Q: What does DFT-r2SCAN give for Ge2LaPdZn (I-4m2)?
A: The lattice parameter along the a axis is 4.266 angstrom, the c is 10.63 angstrom, the volumetric mass density is 7.829 g cm⁻³, the average nearest-neighbor distance is 2.683 angstrom and the shortest nearest-neighbor distance is 2.522 angstrom.

Q: What does DFT-r2SCAN give for Ni substituting for Pd in PdCu7 (Fm-3m) (1 in 4)?
A: The lattice parameter along the a axis is 7.223 angstrom, the average distance from the dopant site to its 12 nearest neighbors is 2.508 angstrom and the per-atom volume change ΔV/V0 is -1.433 %.

Q: What does DFT-r2SCAN give for Ta replacing Nb (Ta_Nb) in HfMo2N4Nb (P3m1) (1 out of 4)?
A: The lattice parameter along the a axis is 2.968 angstrom, the c is 11.07 angstrom, the average distance from the dopant site to its 6 nearest neighbors is 2.190 angstrom and the per-atom volume change ΔV/V0 is -0.055 %.

Q: What does DFT-r2SCAN give for Se substituting for O in cubic antiperovskite Ca3GeO (Pm-3m) (1 in 8)?
A: The lattice parameter along the a axis is 4.805 angstrom, the average distance from the dopant site to its 6 nearest neighbors is 2.603 angstrom and the per-atom volume change ΔV/V0 is 5.813 %.

Q: What does DFT-r2SCAN give for F replacing O (F_O) (site 1 of 4) in Ba2Cr2O8Sr (R3m) (1 out of 16)?
A: The lattice parameter along the a axis is 5.711 angstrom, the c is 20.94 angstrom, the average nearest-neighbor distance at the doped site is 1.895 angstrom and the per-atom volume change ΔV/V0 is 0.991 %.

Task: estimate the DFT-PBEsol result for CaMnFeGe2 (I-4m2).
Answer: lattice parameter along the a axis 3.871 angstrom, c 10.82 angstrom, volumetric mass density 6.066 g cm⁻³, average nearest-neighbor distance 2.513 angstrom and shortest nearest-neighbor distance 2.382 angstrom

Task: estimate the DFT-r2SCAN result for BCaRu (P4/nmm).
Answer: lattice parameter along the a axis 4.001 angstrom, c 8.030 angstrom, volumetric mass density 3.925 g cm⁻³, average nearest-neighbor distance 2.362 angstrom and average nearest-neighbor distance around B (CN = 4) 2.095 angstrom

Q: What does DFT-PBEsol give for a slab cut parallel to the (100) plane of BaCoMnP2 (~8 Å thick)?
A: The lattice parameter along the a axis is 3.778 angstrom, the cell length b is 12.15 angstrom, the average nearest-neighbor distance is 2.373 angstrom and the thickness excluding van der Waals radii is 6.193 angstrom.

Q: What does DFT-r2SCAN give for H2O2Sr (Pnma)?
A: The lattice parameter along the a axis is 9.834 angstrom, the cell length b is 3.916 angstrom and the c is 6.040 angstrom.

Q: What does DFT-HSE06 give for I5KNa4 (Immm)?
A: The lattice parameter along the a axis is 4.653 angstrom, the cell length b is 6.692 angstrom, the c is 23.44 angstrom, the volumetric mass density is 3.483 g cm⁻³, the average nearest-neighbor distance is 3.248 angstrom and the shortest nearest-neighbor distance is 3.206 angstrom.

Task: estimate the DFT-r2SCAN result for N replacing C (N_C) (next to 2 Hf, 1 Mo and 3 Zr) in C4HfMoZr2 (P-1) (1 out of 16).
Answer: lattice parameter along the a axis 3.241 angstrom, cell length b 5.617 angstrom, c 5.622 angstrom, average distance from the dopant site to its 6 nearest neighbors 2.322 angstrom and per-atom volume change ΔV/V0 -0.235 %

Task: estimate the DFT-r2SCAN result for AuAg14Zn (Amm2).
Answer: lattice parameter along the a axis 9.501 angstrom, cell length b 5.742 angstrom and c 10.03 angstrom

Q: What does DFT-r2SCAN give for Pb replacing Y (Pb_Y) in Al2N4ScY (R3m) (1 out of 4)?
A: The lattice parameter along the a axis is 3.098 angstrom, the c is 30.74 angstrom, the average distance from the dopant site to its 6 nearest neighbors is 2.415 angstrom and the per-atom volume change ΔV/V0 is 0.398 %.

Q: What does DFT-r2SCAN give for Ga replacing Ge (Ga_Ge) in GeInN3Zn (P21) (1 out of 6)?
A: The lattice parameter along the a axis is 5.716 angstrom, the cell length b is 5.333 angstrom, the c is 5.735 angstrom, the average distance from the dopant site to its 4 nearest neighbors is 1.934 angstrom and the per-atom volume change ΔV/V0 is 0.232 %.

Task: estimate the DFT-r2SCAN result for Co5Fe11 (P4/mmm).
Answer: lattice parameter along the a axis 5.685 angstrom and c 5.662 angstrom

Q: What does r2SCAN+D3(BJ) give for P replacing Se (P_Se) in CrS5SeTa2 (Cm) (1 out of 4)?
A: The lattice parameter along the a axis is 5.721 angstrom, the cell length b is 9.894 angstrom, the c is 6.416 angstrom, the average distance from the dopant site to its 3 nearest neighbors is 2.448 angstrom and the per-atom volume change ΔV/V0 is -0.540 %.